Simulation summary

Crystal, System, Functional, Attractive force drawing C back to the surface after 55.41 fs [eV/Å]
bare 4H-SiC(11-20), "recoil ejection of C from the surface, kick along the outward normal to the C atom, which has 3 C-Si bonds to the surface and is outermost, 1.07 nm² cell at 0 K, one trajectory after a recoil of 10.97 eV", r2SCAN molecular dynamics, 0.47